Calculated properties

compound, system, theory, remark, "log10 of the permeability in mol/(m s Pa) (that cell's, dilute gas, 25 °C)", "log10 of the permeability in mol/(m s Pa) (that cell's, dilute gas, 200 °C)", "log10 of the permeability in mol/(m s Pa) (that cell's, dilute gas, 400 °C)", "log10 of the permeability in mol/(m s Pa) (that cell's, dilute gas, 900 °C)"
amorphous phase of SiO2, "one H2 molecule, at one cell's bottleneck, in a ring of 9 Si and 9 O atoms, centred 2.25 Å from the nearest atom of the undisturbed glass, closest contact H to O 2.18 Å", transition-state theory on r2SCAN+rVV10, not checked against measurements; a learned potential made the glass; uncertain by an order of magnitude or more, -19.6, -17.1, -15.8, -14.4